First-principles data

crystal & symmetry & case & theory & remark & result \\
\hline
PtAl$_2$ & Fm$\bar{3}$m, no. 225 & substitutional Nb impurity at the Pt site & optB86b-vdW on r2SCAN geometries & not checked against measurements & solution energy of Nb relative to bulk Nb and bulk Pt 4.62 eV \\
interstitial Cl in amorphous InGaZnO4 of low density (4.75 g/cm³) & - & charge -1, as a chloride ion, with Cl bonded to In at 2.60 Å, Zn at 2.71 Å & r2SCAN meta-GGA & a learned potential made the glass & harmonic wavenumber of the highest localised defect vibration (host immobilised) 217 cm⁻¹; net Bader charge of that chlorine atom -0.69 e \\
Ag_Ti in a-Ti$_{42}$C$_{17}$N$_{41}$ & - & site-averaged & RPBE on r2SCAN geometries & not checked against measurements; a learned potential made the glass; some hops differ from the host atom's; only 1 site gave a value; sites were chosen for an easy hop of the host's atom & dopant–vacancy pair binding energy, adjacent Ti vacancy, positive if attractive 0.93 eV \\
theta-Al$_2$O$_3$ & - & Mg–vacancy complex ($\mathrm{Mg_{Al}}$–$\mathrm{V_{O}}$), most stable geometry for each charge state & r2SCAN meta-GGA & not checked against measurements & relaxation volume (charge state +1, electron reservoir at the VBM) 5.2 Å^3; relaxation volume (charge state +1, electron reservoir at the CBM) 12.4 Å^3; biaxial strain coefficient of the formation energy ((001) plane, tensile strain positive) in charge state +1, Fermi energy at the valence-band maximum -20 meV/%; formation energy change per unit tensile strain under [100] uniaxial stress, q = +1, E$_F$ at the valence band maximum 4 meV/% \\
gaseous PCl4 & - & name: phosphorus tetrachloride & binary-encounter-Bethe (BEB) theory on G0W0 levels//ωB97X-D3(BJ) & not checked against measurements & electron ionization (EI) cross-section peak energy 68 eV \\
amorphous In-Ga-Zn oxide (In:Ga:Zn = 1:4:1) & - & 12 non-hydroxyl O atoms (those within 4 Å of the defect) at interstitial H (charge +1; as a hydroxyl; nearest metals Ga at 2.4 Å, In at 2.8 Å, Ga at 2.8 Å, Ga at 3.0 Å and In at 3.1 Å) & r2SCAN meta-GGA & not checked against measurements; a learned potential made the glass; without the cell's charged background, about 0.2 eV higher per unit of positive charge & average initial-state O 1s core-level binding energy shift relative to the same atoms in the defect-free structure 0.15 eV \\
non-crystalline In–Ga–Zn oxide with [In]:[Ga]:[Zn] = 1:2:1 & - & O atom (of a hydroxyl; neighbours Ga at 1.90 Å (which has 4 O), Ga at 1.95 Å (5 O); H at 0.967 Å; 0.97 Å from the defect) at interstitial H (charge +1; as a hydroxyl; nearest metals Ga at 2.4 Å, Ga at 2.5 Å, Zn at 2.9 Å, In at 3.1 Å and Ga at 3.2 Å) & LAK with a full core hole on r2SCAN geometries & such values missed their lab check; a learned potential made the glass & O K-edge absorption onset shift relative to the same atom without the defect 1.35 eV; defect-induced shift of the same atom's O K-edge absorption centroid 1.06 eV \\
clean Ru(0001) surface & - & band of the skeletal bend at CH bonded to two C and Ru (mixed with the antisymmetric Ru-C stretch of CH bonded to two C and Ru; the 3rd highest in wavenumber of 4 such; 2 modes per cell) at the reacting site after the step RuCp2 → C10H9Ru* + H* (RuCp2 dissociates at a C-H bond of a ring), in-plane cell area of 1.0 nm² & r2SCAN+rVV10 & the product may have lower forms & relative contribution of the named vibration to the band 58 % \\
substitutional carbon (C_O) near the interface in an amorphous HfO$_2$-on-InGaZnO$_4$ stack, both layers amorphous & - & within non-crystalline InGaZnO$_4$, 1.0 Å from interface no. 2 & TASK & one site in one model; shallow levels aren't counted; includes a wider rearrangement of the stack & stable defect charge at E$_F$ − E$_V$ = 0, with E$_V$ that of a-InGaZnO$_4$ 6 e; stable charge q with the Fermi energy at the amorphous InGaZnO$_4$ conduction-band edge 4 e \\
amorphous GaZnO_x (Ga/Zn = 1/2) & - & Zn atom (bonded to 4 O; 3.81 Å from the defect) at an O vacancy holding one H (charge +1; as H on metal; the missing O was bonded to 1 Ga and 3 Zn; nearest metals Ga at 1.8 Å, Zn at 2.3 Å, Zn at 2.4 Å, Zn at 2.5 Å and Zn at 3.6 Å) & HSE06 on r2SCAN geometries & such values missed their lab check; a learned potential made the glass & QCC C_Q for Zn-67 16.4 MHz \\
amorphous In-Ga oxide (In:Ga = 1:5) & - & O atom (bonded to 3 Ga; 2.86 Å from the defect) at an O vacancy holding one H (charge -1; as H on metal; the missing O was bonded to 3 Ga; nearest metals Ga at 1.4 Å, Ga at 1.9 Å, Ga at 2.0 Å, Ga at 3.2 Å and Ga at 3.5 Å) & LAK on r2SCAN geometries & such values missed their lab check; a learned potential made the glass; metals trap two of the electrons, and in HSE06 such forms are almost never as stable as charge +1 & C_Q (e²qQ/h) of ¹⁷O 4.96 MHz \\
SiH$_2$Cl$_2$ adsorbed on the clean GaP(110) surface & - & intact molecule, surface coverage 0.80 nm^-2 & RPBE-D3//r2SCAN+rVV10 & the same calculation in r2SCAN+rVV10 missed its lab check; at best metastable, as a reacted form is lower in r2SCAN+rVV10 & ΔE$_{ads}$ (negative means binding) -0.41 eV \\
cubic diamond (C) & - & O–Sn complex ($\mathrm{O_{C}}$–$\mathrm{Sn_{C}}$), most stable geometry for each charge state & r2SCAN meta-GGA & - & lowest principal value of the force dipole tensor at defect charge q = +1, Fermi level at the top of the valence band (positive when it dilates the crystal) 34.1 eV; P$_2$ (principal elastic dipole components ordered P$_1$ ≤ P$_2$ ≤ P$_3$, positive = expansive), q = +1, E$_F$ = E$_{VBM}$ 51.3 eV; maximum principal elastic dipole, charge +1, E$_F$ − E$_{VBM}$ = 0 (positive for expansion) 72.0 eV \\
gas-phase dissociation MgCp(tBu) → Mg(tBu) + Cp & - & - & r2SCAN-D4//ωB97X-D3(BJ) & not checked against measurements & ΔE$_{diss}$(0 K) 3.39 eV \\
ZrSiO$_4$ & I4$_1$/amd, no. 141 & F–Y complex ($\mathrm{F_{O}}$–$\mathrm{Y_{Zr}}$), charge 0, atom: Y with 7 O at 2.16 to 2.40 Å and 1 F at 2.33 Å, part of the defect & r2SCAN meta-GGA & - & Y Bader charge q (ground state) 2.30 e \\
rutile GeO2 & P42/mnm & Hg on Ge's site, net spin 2 μB at charge 0 and 1 μB at charge -1 & DD-r2SCAN + one-dimensional multiphonon theory with HSE06 coupling & from an extrapolated curve; such values missed their lab check badly, and real capture can be far faster & σ$_n$(T = 300 K) for direct multiphonon capture of an electron at a defect of charge 0 5.2e-24 cm² \\
aqueous Si-Ge scission with NH$_2$O⁻ as the etching species (SiH(GeH$_3$)(OH)-GeH$_3$ cluster for SiGe) & - & 1 M etchant, 3 more waters treated explicitly, associative channel & LC-ωPBE-D3(BJ)/SMD//B3LYP-D4 & this method missed its lab check & free energy of the pre-reaction complex with respect to the isolated reactants at 25 °C -23.6 kJ mol⁻¹; Gibbs free energy difference ΔG at 25 °C of transition state 1 (Si-O formation accompanied by H transfer) with respect to the sum of the isolated reactants 16.7 kJ mol⁻¹; relative free energy ΔG of the adduct IM1 at 25 °C (separated reactants taken as zero) -0.8 kJ mol⁻¹; ΔG of TS2 vs. separated reactants (Si–Ge cleavage, 25 °C) 10.9 kJ mol⁻¹; free energy of intermediate 2, with the bond cleaved and a new group on the centre, relative to the isolated reactants at 25 °C -5.5 kJ mol⁻¹; Gibbs free energy of TS3 (H transfer) relative to the separated reactants at 25 °C -0.6 kJ mol⁻¹ \\
glassy Si$_4$O$_5$N$_2$ & - & reaction Si-N + HCl → Si-Cl + H-N of one molecule with one Si-N bond, one representative 1.73 Å bond, attacked Si coordinated by 2 O and 2 N, leaving N by 3 Si at 107° and 129° to that bond & r2SCAN+rVV10 & not checked against measurements; a learned potential made the glass & initial-state energy (molecule next to the bond) referenced to the free gas and the bare glass -0.48 eV \\
aqueous Ge-Si scission with NH$_2$O⁻ as the etching species (Ge(SiH$_3$)$_3$-SiH$_3$ cluster for SiGe) & - & direct mechanism with no adduct intermediate, 3 additional explicit waters, etchant concentration 1 mol/L & ωB97M-V/C-PCM//B3LYP-D4 & this method missed its lab check; no saddle was found, so a constrained structure stands in for it & ΔG(TS1) vs. separated reactants (Ge-O forms, Ge-Si breaks, 25 °C) 132.0 kJ mol⁻¹ \\
amorphous In-Zn oxide (In:Zn = 2:1) & - & In atom (bonded to 6 O; 3.08 Å from the defect) at interstitial H (charge +1; as a hydroxyl; nearest metals In at 2.7 Å, In at 2.8 Å, Zn at 2.8 Å, In at 2.9 Å and In at 3.1 Å) & HSE06 on r2SCAN geometries & such values missed their lab check, which had only other elements; a learned potential made the glass & quadrupole coupling constant C_Q of ¹¹⁵In 217 MHz \\
CoCp2 adsorbed on bare RuAl(110) & - & intact molecule, surface coverage 1.00 nm^-2 & r2SCAN+rVV10 & this method missed its lab check; partly dissociated, with a bond stretched by over 18%; at best metastable, as a reacted form is lower in r2SCAN+rVV10 & ΔE$_{ads}$ (negative means binding) -2.53 eV \\
non-crystalline In–Ga–Zn oxide with [In]:[Ga]:[Zn] = 1:1:2 & - & Ga atom (bonded to 4 O; 3.65 Å from the defect) at an O vacancy with one H 3.1 Å away (charge -1; as H on metal; the missing O was bonded to 2 Ga and 1 Zn; the metals nearest to the vacant site are In at 1.8 Å, Zn at 2.1 Å, Ga at 2.7 Å, In at 3.0 Å and Ga at 3.1 Å) & r2SCAN meta-GGA & not checked against measurements; a learned potential made the glass; it may ionize in a larger cell; metals trap two of the electrons, and in HSE06 such forms are almost never as stable as charge +1; without the cell's charged background, about 0.2 eV higher per unit of positive charge; with the core hole its sign may differ & Ga 1s binding energy shift in the initial-state approximation, relative to the Ga mean in the pristine film 0.77 eV; defect-induced initial-state shift in the Ga 1s binding energy of the same atom -0.03 eV \\
gas-phase ligand exchange Ti(CH3)2Cp2 + SiH2Cl2 → Ti(CH3)Cp2Cl + SiH2ClCH3 & - & - & transition-state theory with Eckart tunneling on PBE0-D3(BJ)//ωB97X-D3(BJ) & not checked against measurements; part of the path wasn't followed, so the barrier may be higher & log10 rate constant (cm3 molecule-1 s-1, 100 °C, high-P limit) -21.8; log10 rate constant (cm3 molecule-1 s-1, 200 °C, high-P limit) -20.5; log10 rate constant (cm3 molecule-1 s-1, 300 °C, high-P limit) -19.6; log10 rate constant (cm3 molecule-1 s-1, 400 °C, high-P limit) -19.0 \\
aqueous scission of the germanium–silicon bond in GeH$_2$(SiH$_3$)-SiH$_3$ (a molecular model for SiGe) by HF in the presence of H$_3$O⁺ & - & 3 additional explicit waters, 1 M preassociated etchant, dissociative mechanism & ωB97M-V/SMD//B3LYP-D4 & this method missed its lab check & free energy of the pre-reaction complex with respect to the isolated reactants at 25 °C 30.6 kJ mol⁻¹; Gibbs energy of the first transition state relative to the separated reactants (Ge-Si breaks and 2 H transfers, 25 °C) 187.1 kJ/mol; ΔG(separated reactants → intermediate) for bond cleavage without replacement at 25 °C 130.3 kJ mol⁻¹; relative Gibbs energy of the post-reaction complex (25 °C, separated reactants as zero) 9.8 kJ mol⁻¹ \\